Formula & Symmetry & Case & experimental value & Functional & Result \\
\hline
BaGd2NiO5 & Immm & - & - & r2SCAN+U & mass density 7.73 g cm⁻³ \\
chalcopyrite LiGaTe$_2$ & - & - & band gap 2.31 eV (chalcopyrite) & HSE06 & computed smallest direct band-gap energy E$_g$,dir 2.64 eV \\
2.6 µm wurtzite AlGaN$_2$ layer with a doping concentration of 1×10¹⁶ cm⁻³ & - & - & - & GGA-PBEsol & formation energy relative to the binaries 7.9 meV atom⁻¹ \\
IrB3S3 & Cm & compare: mixture & - & LDA against the same mixture & energy above the competing phase assemblage in the local-density approximation 33 meV atom⁻¹ \\